Relaxed structures from a DFT study of W substituting for Cu at the Σ5 (210)[001] symmetric tilt grain boundary in fcc Cu; one W atom per 0.14 nm² of boundary, pulled along its normal at 0 K with the lateral lattice held, 30-site bicrystal 3.6 Å across at its narrowest with boundaries 12 Å apart

They can include metastable forms, forms that only their symmetry keeps from distorting, and reference structures, such as a clean host or a free molecule. Many lattices were held, and may come from another functional. Learned potentials proposed many of the starting structures, and made any amorphous part.

A periodic cell (28 Cu and 2 W atoms), relaxed in RPBE with the lattice held, which leaves a tensile stress of 8.0 GPa along z:
30
Lattice="3.6801 0 0 -1.84 4.1144 0 0 0 26.9309" pbc="T T T"
W -0.925 3.986 -0.002
Cu 0.917 2.335 1.201
Cu 2.756 0.712 1.89
Cu -0.923 3.251 2.796
Cu 0.918 1.597 3.716
Cu 0.918 4.073 4.572
Cu -0.921 2.445 5.426
Cu 0.918 0.809 6.29
Cu 0.918 3.289 7.171
Cu 2.758 1.654 8.035
Cu 0.919 0.025 8.889
Cu 0.919 2.5 9.745
Cu 2.759 0.846 10.664
Cu -0.92 3.383 11.569
Cu 0.92 1.759 12.26
W 2.762 0.107 13.463
Cu 0.919 1.757 14.666
Cu -0.92 3.381 15.356
Cu 2.759 0.841 16.262
Cu 0.918 2.495 17.181
Cu 0.919 0.019 18.037
Cu 2.758 1.648 18.891
Cu 0.919 3.283 19.755
Cu 0.918 0.803 20.637
Cu -0.922 2.438 21.5
Cu 0.918 4.068 22.354
Cu 0.917 1.592 23.21
Cu -0.923 3.247 24.129
Cu 2.756 0.709 25.034
Cu 0.917 2.333 25.725

A periodic cell (28 Cu and 2 W atoms), relaxed in RPBE with the lattice held, which leaves a tensile stress of 11.4 GPa along z:
30
Lattice="3.6801 0 0 -1.84 4.1144 0 0 0 27.6931" pbc="T T T"
W -0.927 3.981 -0.002
Cu 0.914 2.321 1.215
Cu 2.754 0.691 1.929
Cu -0.924 3.235 2.862
Cu 0.916 1.587 3.807
Cu 0.916 4.063 4.698
Cu -0.923 2.435 5.575
Cu 0.916 0.805 6.467
Cu 0.916 3.288 7.376
Cu 2.755 1.657 8.268
Cu 0.916 0.03 9.145
Cu 0.916 2.505 10.037
Cu 2.757 0.857 10.982
Cu -0.922 3.401 11.914
Cu 0.918 1.772 12.628
W 2.759 0.112 13.845
Cu 0.917 1.772 15.062
Cu -0.922 3.402 15.776
Cu 2.757 0.857 16.708
Cu 0.916 2.505 17.654
Cu 0.916 0.029 18.545
Cu 2.755 1.657 19.422
Cu 0.916 3.287 20.314
Cu 0.916 0.805 21.223
Cu -0.924 2.435 22.114
Cu 0.916 4.063 22.992
Cu 0.916 1.588 23.883
Cu -0.925 3.235 24.829
Cu 2.754 0.691 25.76
Cu 0.914 2.321 26.474

A periodic cell (28 Cu and 2 W atoms), relaxed in RPBE with the lattice held, which leaves a tensile stress of 13.9 GPa along z:
30
Lattice="3.6801 0 0 -1.84 4.1144 0 0 0 28.4553" pbc="T T T"
Cu 0.911 2.341 1.223
Cu 2.751 0.704 1.953
Cu -0.928 3.249 2.917
Cu 0.913 1.602 3.889
Cu 0.912 4.072 4.817
Cu -0.927 2.441 5.718
Cu 0.912 0.811 6.641
Cu 0.912 3.291 7.574
Cu 2.751 1.661 8.497
Cu 0.912 0.029 9.398
Cu 0.912 2.5 10.326
Cu 2.753 0.853 11.299
Cu -0.926 3.398 12.263
Cu 0.914 1.763 12.993
W 2.754 0.096 14.222
Cu 0.915 1.764 15.452
Cu -0.925 3.4 16.181
Cu 2.754 0.854 17.146
Cu 0.914 2.502 18.119
Cu 0.914 0.032 19.046
Cu 2.753 1.663 19.946
Cu 0.914 3.293 20.869
Cu 0.914 0.813 21.802
Cu -0.925 2.442 22.725
Cu 0.914 4.074 23.627
Cu 0.915 1.604 24.554
Cu -0.926 3.251 25.526
Cu 2.752 0.706 26.49
Cu 0.913 2.341 27.22
W -0.927 4.008 28.449

A periodic cell (28 Cu and 2 W atoms), relaxed in RPBE with the lattice held, which leaves a tensile stress of 15.6 GPa along z:
30
Lattice="3.6801 0 0 -1.84 4.1144 0 0 0 29.2175" pbc="T T T"
Cu 0.907 2.372 1.231
Cu 2.748 0.73 1.97
Cu -0.931 3.273 2.969
Cu 0.909 1.622 3.976
Cu 0.91 4.083 4.941
Cu -0.93 2.444 5.866
Cu 0.91 0.811 6.819
Cu 0.909 3.285 7.778
Cu 2.749 1.651 8.735
Cu 0.909 0.013 9.659
Cu 0.909 2.477 10.621
Cu 2.75 0.825 11.625
Cu -0.929 3.37 12.623
Cu 0.91 1.727 13.364
W 2.75 0.054 14.603
Cu 0.911 1.728 15.842
Cu -0.929 3.37 16.583
Cu 2.749 0.826 17.581
Cu 0.909 2.477 18.583
Cu 0.909 0.014 19.547
Cu 2.748 1.653 20.472
Cu 0.909 3.288 21.427
Cu 0.908 0.812 22.382
Cu -0.93 2.447 23.339
Cu 0.909 4.087 24.265
Cu 0.91 1.623 25.229
Cu -0.93 3.274 26.231
Cu 2.748 0.729 27.23
Cu 0.909 2.371 27.971
W -0.931 4.045 29.21

A periodic cell (28 Cu and 2 W atoms), relaxed in RPBE with the lattice held, which leaves a tensile stress of 16.7 GPa along z:
30
Lattice="3.6801 0 0 -1.84 4.1144 0 0 0 29.9797" pbc="T T T"
Cu 0.916 2.421 1.24
Cu 2.755 0.773 1.986
Cu -0.923 3.315 3.018
Cu 0.918 1.656 4.061
Cu 0.916 4.108 5.063
Cu -0.923 2.461 6.013
Cu 0.916 0.82 7.002
Cu 0.915 3.289 7.979
Cu 2.756 1.647 8.971
Cu -0.923 4.114 9.92
Cu 0.915 2.453 10.919
Cu 2.757 0.795 11.958
Cu -0.922 3.338 12.989
Cu 0.918 1.691 13.735
W 2.758 0.015 14.981
Cu 0.92 1.692 16.226
Cu -0.92 3.34 16.973
Cu 2.758 0.798 18.005
Cu 0.917 2.455 19.045
Cu 0.918 0.002 20.043
Cu 2.757 1.648 20.993
Cu 0.919 3.289 21.983
Cu 0.917 0.82 22.959
Cu -0.924 2.461 23.951
Cu 0.918 4.109 24.902
Cu 0.918 1.657 25.905
Cu -0.924 3.316 26.95
Cu 2.755 0.774 27.982
Cu 0.916 2.422 28.728
W -0.926 4.098 29.974

A periodic cell (28 Cu and 2 W atoms), relaxed in RPBE with the lattice held, which leaves a tensile stress of 17.2 GPa along z:
30
Lattice="3.6801 0 0 -1.84 4.1144 0 0 0 30.7419" pbc="T T T"
Cu 0.907 2.473 1.241
Cu 2.747 0.82 1.988
Cu -0.93 3.36 3.044
Cu 0.911 1.692 4.141
Cu 2.75 0.017 5.184
Cu -0.93 2.474 6.158
Cu 0.91 0.826 7.181
Cu 0.91 3.289 8.174
Cu 2.75 1.64 9.195
Cu -0.929 4.098 10.166
Cu 0.911 2.424 11.205
Cu 2.752 0.756 12.304
Cu -0.926 3.295 13.359
Cu 0.915 1.642 14.107
W 0.914 4.079 15.357
Cu 0.916 1.642 16.607
Cu -0.924 3.295 17.355
Cu 2.754 0.756 18.411
Cu 0.912 2.423 19.512
Cu -0.927 4.096 20.554
Cu 2.753 1.637 21.521
Cu 0.914 3.285 22.541
Cu 0.913 0.822 23.535
Cu -0.927 2.471 24.558
Cu 2.752 0.015 25.531
Cu 0.911 1.689 26.575
Cu -0.929 3.358 27.679
Cu 2.749 0.819 28.734
Cu 0.909 2.473 29.482
W 0.908 0.036 30.732

A periodic cell (28 Cu and 2 W atoms), relaxed in RPBE with the lattice held, which leaves a tensile stress of 17.2 GPa along z:
30
Lattice="3.6801 0 0 -1.84 4.1144 0 0 0 31.5041" pbc="T T T"
Cu 0.906 2.535 1.239
Cu 2.747 0.88 1.98
Cu -0.933 3.414 3.041
Cu 0.91 1.732 4.252
Cu 2.748 0.041 5.361
Cu -0.932 2.487 6.338
Cu 0.909 0.831 7.373
Cu 0.91 3.294 8.368
Cu 2.75 1.638 9.405
Cu -0.929 4.085 10.383
Cu 0.91 2.393 11.487
Cu 2.752 0.711 12.684
Cu -0.926 3.245 13.747
Cu 0.915 1.59 14.487
W 0.914 4.028 15.738
Cu 0.915 1.588 16.99
Cu -0.925 3.243 17.731
Cu 2.754 0.709 18.795
Cu 0.912 2.39 19.989
Cu -0.927 4.081 21.092
Cu 2.753 1.634 22.07
Cu 0.913 3.288 23.105
Cu 0.912 0.826 24.101
Cu -0.929 2.482 25.137
Cu 2.751 0.036 26.118
Cu 0.912 1.729 27.227
Cu -0.931 3.412 28.438
Cu 2.748 0.878 29.501
Cu 0.907 2.534 30.241
W 0.907 0.095 31.493
